Computed values

According to GGA-PBEsol, the band of the Si-O stretch of OH bonded to Si (mixed with the motion of the slab's own bonds; the lower in wavenumber of 2 such; one mode per cell) at the reacting site before the step O-H* + SiMe3Cl → O-SiMe2Cl* + CH4 on amorphous SiO$_2$ with a surface OH density of 4.1 nm⁻² (1.5 nm² supercell) (remark: one small patch, and a learned potential made the glass) has a mean internuclear distance r of the bonds taking part in the stretch of 1.646 Å.
According to GGA-PBEsol, the band of the antisymmetric Si-Cl stretch of Cl bonded to Si (one mode per cell) at the reacting site after the step SiH2Cl2(g) → SiHCl2* + H* (at the two atoms of one dimer (bare Si and bare C)) on clean Si(001)-(2×1) surface (2.4 nm² supercell) (remark: the product may have lower forms) has a mean internuclear distance r of the bonds taking part in the stretch of 2.059 Å.
At the GGA-PBEsol level, the band of the N-H stretch of weakly hydrogen-bonded NH bonded to two Si (9 modes per cell) on β-Si3N4(0001) with 6.0 Cl and 6.0 NH per nm² (1.5 nm² cell) shows a mean internuclear distance r of the bonds taking part in the stretch of 1.025 Å.